Calculated properties

Q: What does r²SCAN+rVV10 give for SnHfBr₆ (C2/m, monoclinic)?
A: The volume is 32.5 Å³ per atom.

Task: estimate the BEEF-vdW result for Se substituting for O (next to 2 Cu) in Sr2CuO3 (Immm) (1 in 15).
Answer: N(E) within ~0.4 eV of EF 0.140 states/eV per atom

Task: estimate the PBEsol result for the (1 1 0) Sc₂TiAs₃ surface (I4/mmm, tetragonal) (5.3 Å film).
Answer: electron work function 4.06 eV

Q: What does r²SCAN+D3(BJ)-ATM+SOC give for In substituting for Hf (8-fold site) in Hf5Ge3 (P63/mcm) (1 in 20)?
A: The energy of substitution is 2.22 eV.

Task: estimate the LDA result for a neutral Pt-on-Nb antisite (8-fold site) in Nb5Pt3O (P63/mcm) (36-atom cell).
Answer: N(E) within ~0.4 eV of EF 0.680 states/eV per atom

Task: estimate the r²SCAN result for the (0 0 1) SrP₂ surface (P2₁/c, monoclinic) (8.9 Å film) (remark: doubtful: the cells may differ in a second way, such as a distortion that only some of them made, so their differences needn't come from the stated change).
Answer: conduction band minimum below the vacuum level 2.95 eV

Task: estimate the LDA result for the (111) surface of Sc6Sn2O (Fm-3m) (20.5 Å film) (remark: doubtful: it includes the strain energy of another functional's geometry).
Answer: surface energy 1.45 J/m^2

Q: What does r²SCAN+D3(BJ)-ATM give for Ge substituting for Al (next to 4 As) in Ga2Al4As5Sb (R3) (1 in 16)?
A: The theoretical max. energy gap near EF is 0.633 eV and the theoretical gap between the highest occupied and lowest unoccupied levels is 0.000 eV.

Q: What does PBEsol+DMFT give for the neutral Ni vacancy (14-fold site) in YCo₄Ni₈ (C2/m, monoclinic) (26-atom cell)?
A: The largest paramagnetic-state d-shell local moment at long times is 1.011 μB and the instantaneous d-shell moment (maximum over sites) is 1.643 μB.

Q: What does LDA give for ZrSn₃S₈ (P3m1, trigonal)?
A: The theoretical max. energy gap near EF is 0.923 eV and the theoretical gap between the highest occupied and lowest unoccupied levels is 0.923 eV.

Task: estimate the HSE06 result for In replacing Ga (site 1 of 4) in Ga₄AlP₃As₂ (R3m, rhombohedral) (1 in 16) (remark: doubtful: it includes the strain energy of another functional's geometry).
Answer: energy of substitution 0.60 eV

Q: What does PBEsol give for Ta replacing Zr in BZO (R-3c, rhombohedral) (1 in 6) (remark: doubtful)?
A: The M_tot per cell is 0.218 μB and the maximum spin magnetic moment on a single atom is 0.048 μB.

Q: What does r²SCAN give for the (1 0 0) La₂WO₆ surface (Pmn2₁, orthorhombic) (11.0 Å film)?
A: The conduction band minimum below the vacuum level is 3.86 eV.

Task: estimate the PET-OMAD-S+D3(BJ) (machine-learned potential) result for InAl₅Te₃Se₃ (Cm, monoclinic).
Answer: modulus of rigidity (Hill average) 14.72 GPa, Young's modulus E in the Hill approximation 37.53 GPa, ω_max(Γ) of the simulation cell 444.5 cm^-1 and isotropic Poisson ratio (VRH) 0.275

Q: What does HISS give for the (1 1 0) La₃Pd₂Au₃ surface (Cmcm, orthorhombic) (7.7 Å film)?
A: The N(E) within ~0.2 eV of EF is 0.503 states/eV per atom.

Task: estimate the LDA result for Mg₂LaPt₂ (I4/mmm, tetragonal) (remark: doubtful: it includes the strain energy of another functional's geometry).
Answer: formation energy -0.86 eV per atom

Q: What does r²SCAN give for Co₂Ni₂InSb (P-6m2, hexagonal) (remark: not the ground state)?
A: The net spin moment is 0.53 μ_B/atom.

Q: What does TASK give for the (1 0 0) SrIr₂Si₂ surface (I4/mmm, tetragonal) (4.1 Å film)?
A: The N(E) within ~0.2 eV of EF is 0.500 states/eV per atom.

Task: estimate the r²SCAN+SOC result for the (100) surface of Sc2RuZn4 (P4/nmm) (16.7 Å film).
Answer: theoretical E_gap 0.00 eV

Task: estimate the HSE06 result for the neutral Pt vacancy in La₂YPt₂ (P4/mbm, tetragonal) (30-atom cell).
Answer: N(E) within ~0.4 eV of EF 0.818 states/eV per atom

Q: What does LDA give for the (1 0 0) SnGe₃ surface (C2, monoclinic) (4.2 Å film, hydrogen-capped)?
A: The conduction band minimum below the vacuum level is 3.27 eV.

Task: estimate the PBEsol result for Pt replacing Ga in digallium pentatelluride (I4/m, tetragonal) (1 in 8).
Answer: energy of substitution 1.62 eV

Q: What does PBEsol give for Zn replacing Cu in TaNb₄Cu₄Si₄ (I4/m, tetragonal) (1 in 8)?
A: The energy of substitution is 0.28 eV.

Q: What does HSE12 give for the (010) surface of CsK2Cl3 (Immm) (6.6 Å film)?
A: The ionization potential (IP) is 7.14 eV.